[HSE] hafnium(IV) silicate in I41/amd, No. 141, Er atom occupying a Hf lattice site (Er_Hf): distance from the Er atom to its nearest neighbour, O (charge +1) = 2.12 Å, displacement of the Er atom from the lattice site (charge +1) = 0.22 Å, distance from the Er atom to its nearest neighbour, O (charge -1) = 2.22 Å, displacement of the Er atom from the lattice site (charge -1) = 0.00 Å
[r²SCAN] cubic Sc2O3 in Ia-3, Er on Sc's site, on the 24d site with 6 O neighbours at a mean 2.12 Å (remark: this charge state isn't settled): distance from the Er atom to its nearest neighbour, O (charge +1) = 2.12 Å, displacement of the Er atom from the lattice site (charge +1) = 0.03 Å